{"formula": "(1 0 0)-oriented tetragonal Zr2Sb surface", "sg": "I4/mmm, no. 139", "case": "slab thickness = 8.2 Å", "xc": "DFT-HSE06", "work function Φ [eV]": 3.70}
{"formula": "Pd2Sn", "sg": "P-62m", "case": "(10-10) surface, 19.2 Å film", "xc": "DFT-PBEsol", "work function Φ [eV]": 4.72}
{"formula": "(1 0 0)-oriented monoclinic Pd2Te2SeS surface", "sg": "P21, no. 4", "case": "slab thickness = 18.3 Å", "xc": "BEEF-vdW", "work function Φ [eV]": 5.03}
{"formula": "(10-10)-oriented hexagonal Y3MnAl3Ge2 surface", "sg": "P-62m, no. 189", "case": "slab thickness = 11.9 Å", "xc": "optB88-vdW", "remark": "not the ground state", "work function Φ [eV]": 2.85}
{"formula": "(1 0 0)-oriented tetragonal SrIrBN surface", "sg": "P4/nmm, no. 129", "case": "slab thickness = 9.4 Å", "xc": "DFT-PBEsol", "work function Φ [eV]": 3.90}
{"formula": "FeCo3Pd2", "sg": "P-3m1", "case": "(10-10) surface, 9.1 Å film", "xc": "DFT-r2SCAN", "work function Φ [eV]": 4.64}
{"formula": "HfTi2Al2", "case": "(100) film, about 7 Å thick (on the ordered crystal's own axes)", "xc": "DFT (LDA)", "work function Φ [eV]": 4.10}
{"formula": "rhombohedral CrMn3Te8", "sg": "R-3m, no. 166", "case": "two-dimensional crystal, layer count 2", "xc": "rVV10", "work function Φ [eV]": 4.94}
{"formula": "(1 0 0)-oriented tetragonal Fe2NiAs surface", "sg": "I-4, no. 82", "case": "slab thickness = 9.1 Å", "xc": "DFT-r2SCAN", "work function Φ [eV]": 4.29}
{"formula": "(0 0 1)-oriented orthorhombic BaIrIn2 surface", "sg": "Cmcm, no. 63", "case": "slab thickness = 16.1 Å", "xc": "WC", "work function Φ [eV]": 3.59}
{"formula": "(1 0 1)-oriented tetragonal Hf8Al surface", "sg": "I4/mmm, no. 139", "case": "slab thickness = 7.8 Å", "xc": "DFT-r2SCAN", "work function Φ [eV]": 3.58}
{"formula": "MgZr4Zn", "sg": "P4/mmm", "case": "(110) surface, 4.4 Å film", "xc": "DFT-PBEsol", "work function Φ [eV]": 3.73}